Computed values

Compound  System  Theory  Remark  Result
Mg_2 cluster on 1L-MoTe₂  lowest form found, unreacted with the surface  rev-vdW-DF2  the same calculation in r2SCAN+rVV10 missed its lab check; a cluster changed between flat and heaped in this method  average adatom–adatom binding energy per atom of the cluster, isolated-adatom reference (positive = attractive) 0.13 eV; ΔE for detaching one adatom to infinite separation on the surface 0.25 eV; energy per atom relative to the bulk metal 0.95 eV; cohesive energy per atom of the adsorbed cluster, including its bonding to the surface, vs. free atoms (positive = bound) 0.42 eV
RuCp2 adsorbed on fluorinated monoclinic ZrO2(001), with 7.5 bridging F per nm²  coverage 0.93 per nm², intact  HSE06-D3//r²SCAN+rVV10  not checked against measurements  E_ads (negative for stable adsorption) -0.84 eV
gas-phase conversion of Sn(CH₃)₂F₂ to Sn(CH₃)F₃ via protonolysis by HF with release of CH₄  -  transition-state theory with Eckart tunneling on PW6B95-D3(BJ)//ωB97X-D3(BJ)  the same calculation in ωB97M-V missed its lab check on rates  log₁₀ of the rate coefficient in cm³ molecule⁻¹ s⁻¹ at 100 °C in the high-pressure limit -26.7; log₁₀ of the rate coefficient in cm³ molecule⁻¹ s⁻¹ at 200 °C in the high-pressure limit -23.8; log₁₀ of the rate coefficient in cm³ molecule⁻¹ s⁻¹ at 300 °C in the high-pressure limit -21.9; log₁₀ of the rate coefficient in cm³ molecule⁻¹ s⁻¹ at 400 °C in the high-pressure limit -20.6
one Pd adatom at the A step of Co(0001), the step with a square microfacet  -  transition-state theory on RPBE  the same calculation in r2SCAN+rVV10 missed its lab check on barriers  hop frequency per pathway along the bottom of the step at 25 °C 1.9e+06 s⁻¹; hop frequency per pathway along the bottom of the step at 100 °C 3.3e+07 s⁻¹; hop frequency per pathway along the bottom of the step at 250 °C 8.5e+08 s⁻¹; hop frequency per pathway along the bottom of the step at 400 °C 5.1e+09 s⁻¹
EtSH adsorbed on bare zinc-blende ZnS(110)  coverage 0.82 per nm², intact  ωB97M-V//r²SCAN+rVV10  the same calculation in r2SCAN+rVV10 missed its lab check  E_ads (negative for stable adsorption) -1.03 eV
amorphous SiO₂ with an amorphous HfO₂ overlayer  Hf atom (bonded to 6 O at 1.92 to 2.58 Å; 2.2 Å from the defect's centre; 4.7 Å into the amorphous HfO2 from the other interface) at an O vacancy (charge +2; 5.5 Å into the amorphous HfO2 from the interface) in a stack  HSE06 ΔSCF  atoms' shifts narrowly missed their lab check; one small model of the interface; the frozen core made Hf's shifts 21% too large in test molecules  Hf 4f binding energy shift relative to the average inside the defect-free amorphous HfO₂ 0.24 eV
initially bare rutile TiO2(110), after replacing 0.9 O per nm² by S  reaction O(surface) + H2S(g) → S(surface) + H2O(g), 1.15 nm² cell  rev-vdW-DF2//r²SCAN+rVV10  not checked against measurements; sensitive to the slab's thickness  average reaction energy from zero to this coverage 0.67 eV
added Pd atom in a-Cu₅₀Zr₅₀  relaxed from the largest voids, mean over sites  r2SCAN meta-GGA  not checked against measurements; a learned potential made the glass  dissolution energy relative to bulk Pd -0.76 eV
(OH + H)/AlN(101̄0) (one Al-OH bond per top Al, one N-H bond per top N)  surface Al atom (bonded to 3 N and O, and to F of the adsorbate; 1.6 Å below the adsorbate-free surface's top heavy atom) beside intact adsorbed WF6, coverage 1.08 per nm²  r²SCAN+rVV10  the surface is metastable, as it has a lower form; partly dissociated, with a bond stretched by over 18%; at best metastable, as a reacted form is lower; a bond of the surface opens  d_min(Al–N) 1.89 Å; Al-N bond length (max) 1.95 Å; internuclear distance of the aluminum-oxygen bond 2.06 Å; bond length between surface Al and adsorbate F 1.80 Å
SnF₄(001) surface  reaction SnH4* → Sn vacancy + SnH4(g) at a top Sn atom (originally bonded to 6 F), 1.65 nm² cell  RPBE//r²SCAN+rVV10  not checked against measurements; a state may be metastable  energy cost of releasing the etch product from the surface into the gas phase 1.06 eV
amorphous In-Ga-Zn oxide (In:Ga:Zn = 1:3:6)  Zn atom (bonded to 4 O; 3.60 Å from the defect) at interstitial H (charge -1; as H on metal; nearest metals Zn at 1.6 Å, Zn at 1.9 Å, Zn at 2.7 Å, Ga at 2.9 Å and Zn at 3.3 Å)  r2SCAN meta-GGA  such values missed their lab check; a learned potential made the glass; usually not the lowest form at this charge; includes a lasting rearrangement of the glass  ⁶⁷Zn NQCC (C_Q) 27.4 MHz; quadrupolar asymmetry parameter ηQ 0.36
amorphous indium zinc oxide with an atomic In:Zn ratio of 2:1  O atom (neighbours Zn at 1.94 Å (which has 4 O), In at 2.09 Å (6 O), In at 2.27 Å (6 O), In at 2.30 Å (6 O)), defect-free, quenched sample 3, 1 eV broadening, energy scale calibrated to ZnO's measured peak  r²SCAN with a full core hole  such values missed their lab check; a learned potential made the glass  O K-edge absorption onset at a cross section of 0.25 Mb 531.61 eV; O K-edge absorption centroid position in the 528–548 eV window 538.28 eV; oxygen K-edge absorption peak energy (1st of 4 peaks) 533.3 eV; O K-edge XAS peak position (peak 2 of 4) 536.5 eV; O K-edge absorption peak energy (3rd of 4 peaks) 541.0 eV; energy position of peak 4 of 4 in the O K-edge X-ray absorption near-edge structure 545.0 eV
added Al atom in a-W₂N  relaxed from the largest voids, mean over sites  r2SCAN meta-GGA  not checked against measurements; a learned potential made the glass; the glass settled further at some sites; an estimate, as the glass settled further at some sites  dissolution energy relative to bulk Al -0.02 eV
amorphous In-Ga-Zn oxide (In:Ga:Zn = 2:1:2)  Zn atom (bonded to 4 O; 2.78 Å from the defect) at an O vacancy holding two H (charge +2; as one H on metal and a hydroxyl; the missing O was bonded to 2 In and 1 Zn; nearest metals In at 1.8 Å, Zn at 2.5 Å, Zn at 2.7 Å, In at 2.8 Å and Zn at 3.2 Å)  r2SCAN meta-GGA  not checked against measurements; a learned potential made the glass; the structure isn't a minimum in HSE06; includes a lasting rearrangement of the glass; without the cell's charged background, about 0.2 eV higher per unit of positive charge; with the core hole its sign may differ  initial-state Zn 1s core-level binding energy shift relative to the Zn average in the defect-free film 0.35 eV; initial-state ΔBE(Zn 1s) vs. the same atom without the defect 0.21 eV
β-Si3N4(0001) with 6.0 NH2 and 6.0 NH per nm²  N atom (in C2CoNO3; bonded to O and Co) of the adsorbed product of the step Co(CO)3(NO) → Co(CO)2(NO)* + CO, coverage 0.67 per nm²  r²SCAN on r²SCAN+rVV10 geometries  the product may have lower forms; less sure, as electrons probably drifted into a level that the hole pulls down  Bader charge of N with the core hole (hole charge included) -0.30 e; ΔN_Bader of the adsorbate (core-hole state minus ground state, overestimates charge transfer) 0.24
Sc occupying a single Si vacancy 0.6 Å below the δ-Ni₂Si(100) surface with Ni termination  axes b < a < c  rev-vdW-DF2  this method missed its lab check on pure metals; the clean slab may be magnetic  Sc_Si defect formation energy with chemical potentials from solid Sc and solid Si 0.61 eV